Q: What does DFT (PBEsol) give for PtNiAuZn (space group F-43m)?
A: The formation energy per atom is -0.2 eV atom⁻¹.

Task: estimate the DFT (PBE) result for Al3N2P (space group P3m1) (remark: doubtful: it includes the strain energy of another functional's geometry).
Answer: formation energy per atom -0.8 eV atom⁻¹

Task: estimate the MACE-MPA-0 (machine-learned potential) result for Ge2Si2TiZr (space group C2).
Answer: formation energy per atom -0.5 eV atom⁻¹

Q: What does PBE+D2 give for Mg4N (space group Pm-3m)?
A: The formation energy per atom is -0.2 eV atom⁻¹.

Q: What does PET-OMat-S (machine-learned potential) give for L12 GeNi3?
A: The formation energy per atom is -0.3 eV atom⁻¹.
When GeNi3 (Pm-3m) is measured, the formation enthalpy is -117 kJ/mol.

Q: What does DFT (r2SCAN) give for AlB4Co4In (space group Cmmm)?
A: The formation energy per atom is -0.1 eV atom⁻¹.

Task: estimate the r²SCAN+D4 result for ordered Mg0.2Hg0.8S (space group I-4) (remark: doubtful: it includes the strain energy of another functional's geometry).
Answer: formation energy per atom -0.5 eV atom⁻¹

Q: What does PET-OMat-S (machine-learned potential) give for InGaAlN3 (space group P3m1)?
A: The formation energy per atom is -0.6 eV atom⁻¹.